First-principles data

scalar-relativistic r2SCAN predicts that an isolated pair of neutral Na and Zn atoms (lowest electronic state found, classical scattering by the repulsive part of the potential, Zn striking Na at rest, by laboratory energy) (remark: not checked against measurements) has a nuclear stopping cross section (at 384 eV) of 412 eV Å², a nuclear stopping cross section (at 1153 eV) of 728 eV Å², a nuclear stopping cross section (at 3844 eV) of 1140 eV Å² and a nuclear stopping cross section (at 11532 eV) of 1570 eV Å².

r2SCAN+rVV10//rev-vdW-DF2 predicts that dissociation of adsorbed cyclo[C(CHCH₂)CHCHCHCH] into cyclo[C(CHCH)CHCHCHCH]* and H* on Al/Co-terminated CoAl(110) (remark: the same calculation in rev-vdW-DF2 missed its lab check; the slab's lower magnetic state isn't used) has an activation barrier from the adsorbed reactant of 0.35 eV.

r2SCAN-D4//ωB97X-D3(BJ) predicts that gaseous VI4 (name: vanadium tetraiodide) (remark: not checked against measurements; the double hybrid and the other functionals disagree) has a vertical ionization energy of 7.69 eV and an adiabatic ionization energy of 7.84 eV.

r2SCAN ΔSCF on HSE06 geometries predicts that an O atom (bonded to 4 Al at 1.85 to 1.91 Å; 4.5 Å from the defect's centre; 3.5 Å into the amorphous Al2O3 from the interface) at an O vacancy (charge +2; 5.2 Å into the amorphous Al2O3 from the interface) in a stack of a-ZrO₂ on a-Al₂O₃ (remark: atoms' shifts narrowly missed their lab check; one small model of the interface; includes a wider rearrangement of the stack; includes this model's interface dipole) has a core-level O 1s binding-energy shift (relative to the mean line inside the amorphous ZrO2 without the defect) of 2.83 eV.

HSE06 on r2SCAN geometries gives an O atom (bonded to 1 In, 1 Ga and 1 Zn; 3.98 Å from the defect) at an O vacancy (charge 0; the missing O was bonded to 2 In and 2 Zn; nearest metals In at 1.8 Å, In at 2.2 Å, Zn at 2.4 Å, Zn at 3.0 Å and Zn at 3.4 Å) in amorphous In-Ga-Zn oxide (In:Ga:Zn = 1:1:4) (remark: such values missed their lab check; a learned potential made the glass; it may ionize in a larger cell) a quadrupole coupling C_Q of ¹⁷O of 5.25 MHz.

r2SCAN+rVV10 predicts that a single adsorbed Mo atom on Mo(110) surface-alloyed with In to 25% of the top layer (remark: not checked against measurements; the added element's arrangement is assumed) has a hopping diffusion barrier in the easiest direction of 1.692 eV and a barrier for exchange with a surface atom of 2.243 eV.

r2SCAN on r2SCAN+rVV10 geometries gives Ca_Ba at the 180° (100) domain wall in tetragonal BaTiO₃ (a and b fixed to the SrTiO₃ lattice, q = 0, defect site (0, 0, 0) in the paraelectric reference cell, 65 Å² of wall per defect, wall kept planar as it moves) (remark: not checked against measurements) a barrier for the same area of wall without the defect of 0.312 eV.

one-shot HSE06 on r2SCAN+rVV10 orbitals and geometries predicts that a freestanding (111)-oriented HfO₂ thin film 5 cation layers thick, cut from the ferroelectric orthorhombic Pca2_1 phase (spontaneous polarization along c, (1×2) supercell, 1 O²⁻/90 Å² shifted from the − face to the + face) (remark: this method missed its lab check; the k-mesh can miss a band edge) has an ionisation energy (from the bulk band edge, polarization's positive face) of 8.20 eV and an ionisation energy (from the bulk band edge, polarization's negative face) of 7.95 eV.

optB88-vdW//r2SCAN+rVV10 predicts that the reaction N-H* + HfCp(NMe2)3 → N-Hf(C5H5)(NMe2)2* + HNMe2 (HfCp(NMe2)3 = (cyclopentadienyl)tris(dimethylamido)hafnium) at a full inhibitor layer of hexafluoroacetylacetone (enol) (bound by Hhfac + NH2* → C5HO2F6* + NH3; 1.7 per nm²), less one molecule per cell, on amorphous Si₃N₄ with 4.3 NH₂ and 4.3 NH per 100 Å² of surface (supercell area of 1.16 nm²) (remark: not checked against measurements; its edge-sharing tetrahedra may be unusually reactive; one patch of a glass that a learned potential made; the slab has a lower form) has a transition-state energy (relative to the separated reactants) of -0.65 eV, an activation barrier (from the adsorbed state) of 0.74 eV, a shift of the transition-state energy by the inhibitor (inhibited less uninhibited surface, each at its best site) of -0.04 eV, a reaction energy (from the separated reactants to the adsorbed products) of -1.23 eV and a reaction energy (from the separated reactants to the separated products) of -0.82 eV.

ωB97M-V/SMD//B3LYP-D4 with no outer waters predicts that aqueous C10H8N2 (singlet; ligand, in any protonation state: 2,2′-bipyridine) has an intrinsic atomic orbital charge on the most negative donor atom of -0.40 e.

BEEF-vdW on rescaled rev-vdW-DF2 geometries gives subsurface nitrogen occupying an interstitial position in Al-terminated theta-CuAl₂(001) (N coverage of 1.4 atoms/nm², most favorable site at most 2.15 Å beneath the surface) (remark: the same calculation in rev-vdW-DF2 missed its lab check on pure metals) an absorption energy (N taken from gaseous NH3 minus 3/2 H2, negative if exothermic) of 0.37 eV and an energy relative to N on the surface of 0.88 eV.

rev-vdW-DF2 gives the dissociation of adsorbed CF₃ into adsorbed CF₂ and F on Cu(111) (remark: this method missed its lab check) an activation barrier from the adsorbed reactant of 0.49 eV.

r2SCAN + Boltzmann transport predicts that fcc Rh(110) with a flat, clean surface (123 Å² surface cell) (remark: this method missed its lab check) has a diffuseness 1 - p of electron scattering (share of drift momentum lost, 0 if specular) of 0.507, an added resistivity times thickness per surface of a thick film (averaged over current directions) of 3.03 μΩ cm nm, an added resistivity times thickness per surface of a thick film (current along [1-10]) of 2.31 μΩ cm nm, an added resistivity times thickness per surface of a thick film (current along [001]) of 3.75 μΩ cm nm, a diffuseness 1 - p of electron scattering (share of drift momentum lost, 0 if specular) (before relaxation) of 0.582 and an added resistivity times thickness per surface of a thick film (if it were fully diffuse) of 5.97 μΩ cm nm.

r2SCAN+rVV10 gives the band of the bend of OH bonded to Si (mixed with the Si-O stretch of OH bonded to Si; motion of the slab's own bonds; the 4th highest in wavenumber of 4 such; one mode per cell) at the reacting site after the step O-H* + O-MoCl4* → (O)2MoCl3* + HCl (earlier: MoCl5 binds at O-H and loses Cl as HCl) on amorphous SiO2 with 4.1 OH per nm² (1.5 nm² cell) (remark: such values missed their lab check in r2SCAN+rVV10; one small patch, and a learned potential made the glass; the product may have lower forms) a harmonic wavenumber of 815 cm-1.

HSE06 gives hydrogen replacing selenium in alpha-diarsenic triselenide (site 4e (2 × As, mean bond length 2.41 Å)) (remark: this method missed its lab check) a highest stable charge of 1 e and a lowest stable charge of -1 e.

LAK on r2SCAN geometries predicts that an In atom (with a share of the trapped electrons; neighbours O at 2.14, 2.16 and 2.17 Å; nearest metal Ga at 2.67 Å; 3.5 Å from the defect) at interstitial H (charge -1; as a hydroxyl; nearest metals Ga at 2.4 Å, Ga at 2.5 Å, In at 2.7 Å, In at 2.7 Å and Ga at 2.7 Å) in a-InGaO (In:Ga = 1:1) (remark: such values missed their lab check, which had only other elements; a learned potential made the glass; metals trap two of the electrons, and in HSE06 such forms are almost never as stable as charge +1; includes a lasting rearrangement of the glass) has a quadrupole coupling C_Q of ¹¹⁵In of -423 MHz and a field-gradient asymmetry η of 0.48.

HISS gives amorphous indium gallium zinc oxide (In:Ga:Zn = 1:3:2 in atomic ratio) with interstitial oxygen (site relaxing to an O–O peroxide dimer in the 0 charge state, with neighbors Ga at 1.87 Å and Zn at 2.06 and 2.44 Å on one end, Zn at 1.94 and 1.99 Å on the other) (remark: a learned potential made the glass; not checked against measurements, and a related check on crystals missed; a single hole may be bound too weakly; one site in one model) a transition level below conduction band (0/-1) of 0.62 eV, a transition level below conduction band (-1/-2) of 2.35 eV, a transition level above valence band (0/-1) of 3.20 eV and a transition level above valence band (-1/-2) of 1.48 eV.

r2SCAN + T-matrix and Boltzmann transport gives the hydrogen interstitial in 4H-carborundum (4H polytype, +1 charge state, defect concentration 1×10²⁰ cm⁻³, free-carrier scattering neglected, directionally averaged) (remark: this method missed its lab check on dopants that give free carriers; the defect's scattering is probably a little low; rough, as an atom is too loosely held to be harmonic) a lattice thermal conductivity at 300 K (free paths limited by boundaries to 20 nm) of 27.9 W/(m K), a lattice thermal conductivity at 300 K (free paths limited by boundaries to 100 nm) of 67.6 W/(m K) and a lattice thermal conductivity at 300 K (free paths limited by boundaries to 1000 nm) of 127 W/(m K).

r2SCAN ΔSCF on r2SCAN+rVV10 geometries gives a C atom (bonded to 2 H and 2 C; one of 2 alike) of intact adsorbed (1,3-cyclohexadiene)(methylcyclopentadienyl)iridium on uncovered (111) face of iridium (surface concentration Γ = 0.98 nm⁻²) (remark: not checked against measurements; partly dissociated, with a bond stretched by over 18%; the hole is probably overscreened in this small cell; a charge-transfer final state, so the main line may lie higher) a core-level C 1s binding-energy shift (relative to C bonded to 2 H and 2 C in gaseous Ir(MeCp)(chd), after adding the adsorbate-free surface's work function) of 1.15 eV and a final-state (screening) part of the C 1s shift (relative to C bonded to 2 H and 2 C in gaseous Ir(MeCp)(chd), after adding the adsorbate-free surface's work function) of -1.51 eV.

r2SCAN predicts that Si-terminated C49 ZrSi2(110) with a flat, clean surface (cut with its top layer 0.37 Å above the next (Si) layer, primitive surface cell) has a relaxation of the top interlayer spacing (negative if it contracts) of -12.7 %.

LDA predicts that wurtzite GaN with 8.33% Mg and 4.17% Nb on the cation sublattice (zero stress, one Ga₄₂Mg₄Nb₂N₄₈ special quasirandom structure (SQS)) (remark: not checked against measurements) has a longitudinal sound speed along c at open circuit of 7.83 km/s.

PBEsol + Boltzmann transport predicts that fcc Al(111) with a N coverage of 8.1 atoms/nm², randomly deposited and annealed (sample-averaged (N = 2), 111 Å² surface area per cell) (remark: the same calculation in r2SCAN missed its lab check) has a diffuseness 1 - p of electron scattering (share of drift momentum lost, 0 if specular) of 0.848 and an added resistivity times thickness per surface of a thick film of 7.57 μΩ cm nm.

LAK on r2SCAN geometries gives an O atom (bonded to 1 In and 2 Ga; 2.62 Å from the defect) at an O vacancy holding one H (charge -1; as H on metal; the missing O was bonded to 1 In, 1 Ga and 1 Zn; nearest metals Ga at 1.8 Å, Zn at 2.1 Å, In at 2.3 Å, Zn at 2.9 Å and Zn at 3.2 Å) in a-InGaZnO₄ at a low density of 5.24 g/cm³ (remark: such values missed their lab check; a learned potential made the glass; it may ionize in a larger cell; metals trap two of the electrons, and in HSE06 such forms are almost never as stable as charge +1) a quadrupole coupling C_Q of ¹⁷O of 5.45 MHz.

r2SCAN+rVV10 gives perovskite SrSnO3 ((111) film at 0% biaxial strain, space group Pnma) (remark: not checked against measurements) an effective coordination number of Sn of 6, a largest displacement of Sn from its ideal site of 0.00 Å and a largest displacement of O from its ideal site of 0.40 Å.